Computed values

AlB2-type chromium diboride [P6/mmm], -1.5% biaxial strain in the (0001) plane by BEEF-vdW -> orbital moment m$_{orb}$ of the most strongly magnetic element -0.014 μ_B, strain energy E$_s$ 7.062 meV/atom, mean in-plane stress σ$_∥$ (positive = tensile) -9.963 GPa
CoPdNi [Imm2], +1.6% biaxial strain in the (001) plane, other dimensions held by GGA-PBEsol -> orbital moment m$_{orb}$ of the most strongly magnetic element 0.088 μ_B, strain energy E$_s$ 8.894 meV/atom, mean in-plane stress σ$_∥$ (positive = tensile) 7.312 GPa
VReFe4 [F-43m] by r²SCAN (remark: doubtful) -> orbital moment m$_{orb}$ of the most strongly magnetic element 0.061 μ_B
MnAgCuAl [F$\bar{4}$3m], +2% biaxial strain in the (001) plane, other dimensions held by LDA -> orbital moment m$_{orb}$ of the most strongly magnetic element 0.010 μ_B
FeCo$_5$Al$_4$ [P4/mmm] by GGA-PBEsol -> orbital moment m$_{orb}$ of the most strongly magnetic element 0.050 μ_B, ν (Hill average) 0.264, aggregate compressional wave velocity V$_P$ 7.125 km s⁻¹, S-wave velocity of the polycrystalline material 4.037 km s⁻¹, Debye characteristic temperature from elastic data 596.9 K
VMn2Si [P4/mmm], +3% biaxial strain in the (001) plane by vdW-DF2 -> orbital moment m$_{orb}$ of the most strongly magnetic element 0.013 μ_B, strain energy E$_s$ 22.92 meV/atom, mean in-plane stress σ$_∥$ (positive = tensile) 9.997 GPa
manganese disulfide (MnS$_2$) [P$\bar{3}$m1], +2.4% biaxial strain in the (0001) plane by LDA -> orbital moment m$_{orb}$ of the most strongly magnetic element 0.003 μ_B, strain energy E$_s$ 5.906 meV/atom, mean in-plane stress σ$_∥$ (positive = tensile) 3.045 GPa
Mn$_2$Zr$_2$CSn$_2$ [I4/mmm], on the lattice of Mn2Zr2CGe2 by r²SCAN (remark: doubtful) -> orbital moment m$_{orb}$ of the most strongly magnetic element 0.005 μ_B
BaVNiP$_2$ [I$\bar{4}$m2] by GGA-PBEsol -> orbital moment m$_{orb}$ of the most strongly magnetic element -0.005 μ_B, ν (Hill average) 0.258, aggregate compressional wave velocity V$_P$ 5.132 km s⁻¹, S-wave velocity of the polycrystalline material 2.933 km s⁻¹, Debye characteristic temperature from elastic data 365.8 K
TiTaFeCo [F$\bar{4}$3m], -3% biaxial strain in the (001) plane by r²SCAN (remark: doubtful) -> orbital moment m$_{orb}$ of the most strongly magnetic element 0.061 μ_B, strain energy E$_s$ 25.91 meV/atom, mean in-plane stress σ$_∥$ (positive = tensile) -10.33 GPa
NbMnRuGa [F$\bar{4}$3m], -1.5% biaxial strain in the (001) plane by LDA -> orbital moment m$_{orb}$ of the most strongly magnetic element 0.038 μ_B, strain energy E$_s$ 6.423 meV/atom, mean in-plane stress σ$_∥$ (positive = tensile) -4.848 GPa
FePt$_2$Ga [I4/mmm] by LDA -> orbital moment m$_{orb}$ of the most strongly magnetic element 0.020 μ_B
Ni2Cu [P-3m1] by LDA -> orbital moment m$_{orb}$ of the most strongly magnetic element 0.037 μ_B
Sc5Co4Pb [P4/mmm] by r²SCAN (remark: doubtful) -> orbital moment m$_{orb}$ of the most strongly magnetic element 0.043 μ_B
MoMnIrGe [F-43m], +2% uniaxial strain along [001] by LDA -> orbital moment m$_{orb}$ of the most strongly magnetic element 0.066 μ_B, strain energy E$_s$ 3.250 meV/atom, tension-positive uniaxial stress 3.799 GPa
CoPd [Pmma], +1.5% biaxial strain in the (001) plane by GGA-PBEsol -> orbital moment m$_{orb}$ of the most strongly magnetic element 0.099 μ_B, strain energy E$_s$ 6.229 meV/atom, mean in-plane stress σ$_∥$ (positive = tensile) 5.086 GPa